Computed values

1. Hf$_2$MnRh (P4/mmm): r2SCAN cell volume per atom 16.2 Å³ per atom
2. BiSbAlS$_4$Cl (Cm): HSE06+D3(BJ) computed direct band gap 2.171 eV, hole effective mass (harmonic mean over directions) 0.647 m_0, G$_{VRH}$ 29.68 GPa, Young's modulus (Voigt–Reuss–Hill average) 72.25 GPa, Hill-averaged Poisson ratio 0.217, polycrystalline longitudinal elastic wave velocity v$_l$ 3.969 km/s
3. CaTi$_2$Ga$_4$ (I4/mmm): PBEsol (remark: doubtful: the average over energy may be far from the value at the Fermi level itself, and can even change the other way) near-Fermi-level density of states (DOS, window half-width ≈ 0.2 eV) 0.782 states/eV per atom
4. Cu3SbTe2S2 (Cmm2): PBEsol near-Fermi-level density of states (DOS, window half-width ≈ 0.4 eV) 0.512 states/eV per atom, G$_{VRH}$ 10.57 GPa, Young's modulus (Voigt–Reuss–Hill average) 30.13 GPa, largest normal-mode wavenumber at the simulation cell's Brillouin-zone center 293.1 cm-1, energy of mixing ΔE$_{mix}$ (reference states: Cu$_3$SbS$_4$ and Cu$_3$SbTe$_4$, both in space group P$\bar{4}$3m) 37.57 meV atom⁻¹, Hill-averaged Poisson ratio 0.425